At the scalar-relativistic CCSD(T) level, the isolated neutral Ar–Br diatomic system (collision treated classically, repulsive wall only, lowest state found, as a function of relative translational energy) (remark: not checked against measurements) shows a diffusion cross-section Q⁽¹⁾ at E = 100 eV of 4.10 Å², a diffusion cross-section Q⁽¹⁾ at E = 300 eV of 2.40 Å² and a diffusion cross-section Q⁽¹⁾ at E = 1000 eV of 1.14 Å².
At the scalar-relativistic Hartree-Fock level, the isolated neutral Cl–Ar diatomic system (collision treated classically, repulsive wall only, lowest state found, as a function of relative translational energy) (remark: not checked against measurements) shows a diffusion cross-section Q⁽¹⁾ at E = 100 eV of 3.51 Å², a diffusion cross-section Q⁽¹⁾ at E = 300 eV of 2.01 Å², a diffusion cross-section Q⁽¹⁾ at E = 1000 eV of 0.865 Å² and a diffusion cross-section Q⁽¹⁾ at E = 3000 eV of 0.371 Å².
According to scalar-relativistic ωB97M-V, the isolated neutral Li–Hf diatomic system (collision treated classically, repulsive wall only, lowest state found, as a function of relative translational energy) (remark: not checked against measurements) has a diffusion cross-section Q⁽¹⁾ at E = 100 eV of 2.13 Å², a diffusion cross-section Q⁽¹⁾ at E = 300 eV of 1.13 Å², a diffusion cross-section Q⁽¹⁾ at E = 1000 eV of 0.507 Å² and a diffusion cross-section Q⁽¹⁾ at E = 3000 eV of 0.215 Å².
At the scalar-relativistic PBE0 level, the isolated neutral C–Ge diatomic system (collision treated classically, repulsive wall only, lowest state found, as a function of relative translational energy) (remark: not checked against measurements) shows a diffusion cross-section Q⁽¹⁾ at E = 100 eV of 2.15 Å², a diffusion cross-section Q⁽¹⁾ at E = 300 eV of 1.18 Å², a diffusion cross-section Q⁽¹⁾ at E = 1000 eV of 0.558 Å² and a diffusion cross-section Q⁽¹⁾ at E = 3000 eV of 0.234 Å².
According to scalar-relativistic PBE0, the isolated neutral Cr–Se diatomic system (collision treated classically, repulsive wall only, lowest state found, as a function of relative translational energy) (remark: not checked against measurements) has a diffusion cross-section Q⁽¹⁾ at E = 100 eV of 3.82 Å², a diffusion cross-section Q⁽¹⁾ at E = 300 eV of 2.35 Å², a diffusion cross-section Q⁽¹⁾ at E = 1000 eV of 1.21 Å² and a diffusion cross-section Q⁽¹⁾ at E = 3000 eV of 0.600 Å².
According to scalar-relativistic MP2, the isolated neutral K–Os diatomic system (collision treated classically, repulsive wall only, lowest state found, as a function of relative translational energy) (remark: not checked against measurements) has a diffusion cross-section Q⁽¹⁾ at E = 100 eV of 4.14 Å², a diffusion cross-section Q⁽¹⁾ at E = 300 eV of 2.63 Å² and a diffusion cross-section Q⁽¹⁾ at E = 1000 eV of 1.46 Å².
According to scalar-relativistic CCSD(T), the isolated neutral As–La diatomic system (collision treated classically, repulsive wall only, lowest state found, as a function of relative translational energy) (remark: not checked against measurements) has a diffusion cross-section Q⁽¹⁾ at E = 100 eV of 5.28 Å², a diffusion cross-section Q⁽¹⁾ at E = 300 eV of 3.24 Å², a diffusion cross-section Q⁽¹⁾ at E = 1000 eV of 1.76 Å² and a diffusion cross-section Q⁽¹⁾ at E = 3000 eV of 0.924 Å².
At the scalar-relativistic PBE0 level, the isolated neutral Ne–Na diatomic system (collision treated classically, repulsive wall only, lowest state found, as a function of relative translational energy) (remark: not checked against measurements) shows a diffusion cross-section Q⁽¹⁾ at E = 100 eV of 2.25 Å², a diffusion cross-section Q⁽¹⁾ at E = 300 eV of 1.05 Å², a diffusion cross-section Q⁽¹⁾ at E = 1000 eV of 0.437 Å² and a diffusion cross-section Q⁽¹⁾ at E = 3000 eV of 0.172 Å².
According to scalar-relativistic Hartree-Fock, the isolated neutral Sb–Hg diatomic system (collision treated classically, repulsive wall only, lowest state found, as a function of relative translational energy) (remark: not checked against measurements) has a diffusion cross-section Q⁽¹⁾ at E = 100 eV of 5.93 Å², a diffusion cross-section Q⁽¹⁾ at E = 300 eV of 3.93 Å², a diffusion cross-section Q⁽¹⁾ at E = 1000 eV of 2.27 Å² and a diffusion cross-section Q⁽¹⁾ at E = 3000 eV of 1.27 Å².
At the scalar-relativistic PBE0 level, the isolated neutral Sn–Ta diatomic system (collision treated classically, repulsive wall only, lowest state found, as a function of relative translational energy) (remark: not checked against measurements) shows a diffusion cross-section Q⁽¹⁾ at E = 100 eV of 5.54 Å², a diffusion cross-section Q⁽¹⁾ at E = 300 eV of 3.57 Å², a diffusion cross-section Q⁽¹⁾ at E = 1000 eV of 2.05 Å² and a diffusion cross-section Q⁽¹⁾ at E = 3000 eV of 1.15 Å².
At the scalar-relativistic Hartree-Fock level, the isolated neutral Sr–Pt diatomic system (collision treated classically, repulsive wall only, lowest state found, as a function of relative translational energy) (remark: not checked against measurements) shows a diffusion cross-section Q⁽¹⁾ at E = 100 eV of 5.04 Å², a diffusion cross-section Q⁽¹⁾ at E = 300 eV of 3.33 Å², a diffusion cross-section Q⁽¹⁾ at E = 1000 eV of 1.94 Å² and a diffusion cross-section Q⁽¹⁾ at E = 3000 eV of 1.07 Å².
According to scalar-relativistic MP2, the isolated neutral Rb–Zr diatomic system (collision treated classically, repulsive wall only, lowest state found, as a function of relative translational energy) (remark: not checked against measurements) has a diffusion cross-section Q⁽¹⁾ at E = 100 eV of 5.10 Å², a diffusion cross-section Q⁽¹⁾ at E = 300 eV of 3.10 Å², a diffusion cross-section Q⁽¹⁾ at E = 1000 eV of 1.61 Å² and a diffusion cross-section Q⁽¹⁾ at E = 3000 eV of 0.839 Å².
At the scalar-relativistic r2SCAN level, the isolated neutral Lu–Hf diatomic system (collision treated classically, repulsive wall only, lowest state found, as a function of relative translational energy) (remark: not checked against measurements) shows a diffusion cross-section Q⁽¹⁾ at E = 100 eV of 5.03 Å², a diffusion cross-section Q⁽¹⁾ at E = 300 eV of 3.37 Å², a diffusion cross-section Q⁽¹⁾ at E = 1000 eV of 2.05 Å² and a diffusion cross-section Q⁽¹⁾ at E = 3000 eV of 1.23 Å².
At the scalar-relativistic r2SCAN level, an isolated pair of neutral Ti and Hg atoms (lowest electronic state found, classical scattering by the repulsive part of the potential, by centre-of-mass energy) (remark: not checked against measurements) shows a diffusion cross-section Q⁽¹⁾ at E = 100 eV of 4.61 Å², a diffusion cross-section Q⁽¹⁾ at E = 300 eV of 2.86 Å², a diffusion cross-section Q⁽¹⁾ at E = 1000 eV of 1.59 Å² and a diffusion cross-section Q⁽¹⁾ at E = 3000 eV of 0.853 Å².
According to scalar-relativistic Hartree-Fock, an isolated pair of neutral Mg and Te atoms (lowest electronic state found, classical scattering by the repulsive part of the potential, by centre-of-mass energy) (remark: not checked against measurements; the basis may hold a barely bound electron too tightly) has a diffusion cross-section Q⁽¹⁾ at E = 3000 eV of 0.546 Å².
According to scalar-relativistic ωB97M-V, the isolated neutral Pd–Ta diatomic system (collision treated classically, repulsive wall only, lowest state found, as a function of relative translational energy) (remark: not checked against measurements) has a diffusion cross-section Q⁽¹⁾ at E = 100 eV of 4.87 Å², a diffusion cross-section Q⁽¹⁾ at E = 300 eV of 3.27 Å², a diffusion cross-section Q⁽¹⁾ at E = 1000 eV of 1.95 Å² and a diffusion cross-section Q⁽¹⁾ at E = 3000 eV of 1.11 Å².